According to r2SCAN, trigonal Si4C3Sn (P3m1) has a density of electronic states g(E) within roughly 0.4 eV on either side of the Fermi level of 0.246 states/eV per atom.